DFT-HSE06 run on BeMnSe2 (I-42d) (remark: doubtful: it includes the strain energy of another functional's geometry) finished: E_form = -0.97 eV/atom
DFT-r2SCAN run on HfSn3S6Se2 (P3m1) (remark: doubtful: it includes the strain energy of another functional's geometry) finished: E_form = -0.80 eV/atom
rSCAN run on ScAsO4 (P21/c) finished: E_form = -2.42 eV/atom
PET-OMat-S (machine-learned potential) run on SiV (Fm-3m) finished: E_form = 0.00 eV/atom
MACE-MPA-0 (machine-learned potential) run on S2Se4TaTi2 (P3m1) (remark: doubtful: it includes the strain energy of another functional's geometry) finished: E_form = -1.01 eV/atom
DFT (LDA) run on zinc cyanamide (ZnCN2) (R-3m) (remark: doubtful: it includes the strain energy of another functional's geometry) finished: E_form = -0.31 eV/atom
DFT-PBEsol run on MnRh10V (Imm2) (remark: not the ground state) finished: E_form = -0.14 eV/atom
DFT-HSE06 run on Hg3S2Se (P63mc) finished: E_form = -0.24 eV/atom
DFT (LDA) run on Pt8Li (I4/mmm) finished: E_form = -0.18 eV/atom
RPA@r²SCAN run on Ca2PbO3 (P-3m1) (remark: doubtful: it includes the strain energy of another functional's geometry) finished: E_form = -2.48 eV/atom
WC run on Cl3InK (R3) finished: E_form = -1.57 eV/atom
DFT-r2SCAN run on BiCsNaTl (R3m) finished: E_form = -0.39 eV/atom
rev-vdW-DF2 run on Hf2Pt2S3Se5 (Pm) finished: E_form = -0.92 eV/atom
PET-OMat-S (machine-learned potential) run on CrMnCo4Al2 (R-3m) finished: E_form = -0.32 eV/atom
DFT-HSE06 run on Co2La2Sn (R-3m) finished: E_form = 0.03 eV/atom
SCAN run on Al3Cr2Mn4 (P-3m1) (remark: doubtful: it includes the strain energy of another functional's geometry) finished: E_form = -0.04 eV/atom
N12 run on RhSn2 (Fddd) (remark: doubtful: it includes the strain energy of another functional's geometry) finished: E_form = -0.53 eV/atom
DFT (LDA) run on Bi3In4Ni5 (P3m1) (remark: doubtful: it includes the strain energy of another functional's geometry) finished: E_form = 0.18 eV/atom
DFT-PBEsol run on MnPtSe4 (C2/m) (remark: doubtful: it includes the strain energy of another functional's geometry) finished: E_form = -0.37 eV/atom
TPSS run on CsScTe2 (Ama2) (remark: doubtful: it includes the strain energy of another functional's geometry) finished: E_form = -1.22 eV/atom
DFT-PBEsol run on Cl4In2RbTl (P2/m) finished: E_form = -1.10 eV/atom
PET-OMat-S (machine-learned potential) run on Co6HfTiNbSi6 (Fmm2) finished: E_form = -0.64 eV/atom
DFT-PBEsol run on Ba3CaSe4 (P4/mmm) finished: E_form = -2.01 eV/atom
DFT-HSE06 run on KSScSe (R3m) finished: E_form = -1.88 eV/atom
DFT-HSE06 run on Al3Cu3Rh (R3m) finished: E_form = -0.30 eV/atom
DFT-PBEsol run on C2Nb2Ta (C2/c) finished: E_form = -0.64 eV/atom
DFT-HSE06 run on Al3B5N6Sb2 (Pm) (remark: doubtful: it includes the strain energy of another functional's geometry) finished: E_form = -0.24 eV/atom
DFT-r2SCAN run on Mn3W4 (R-3m) (remark: doubtful) finished: E_form = 0.16 eV/atom
SevenNet-0 (machine-learned potential) run on AlCoFe (I4mm) (remark: doubtful: it relaxed to a cell whose proportions differ from the given one's by over 8%) finished: E_form = -0.36 eV/atom
MACE-MPA-0 (machine-learned potential) run on Al5NdNi2 (Immm) finished: E_form = -0.59 eV/atom
SevenNet-l3i5 (machine-learned potential) run on Co2FeMnPt6 (P21/m) (remark: not the ground state) finished: E_form = -0.19 eV/atom
DFT-PBEsol run on Y2Ag6Al (C2/m) finished: E_form = -0.25 eV/atom